Calculated properties

compound; space group; functional; remark; result
B2BrI5; Pm, monoclinic; r2SCAN+D3(BJ); doubtful; harmonic average of the effective mass of holes over crystal directions 1.636 m0
RbHgBiBrCl5; P1, triclinic; r2SCANh; -; calculated band gap 3.93 eV